First-principles data

formula & space group & functional & average volume per atom [Å3/atom] \\
\hline
KTlWS4 & P21/m & r2SCAN+rVV10 & 27.9 \\
Ti2IrPd & Fm-3m, No. 225 & r²SCAN & 15.2 \\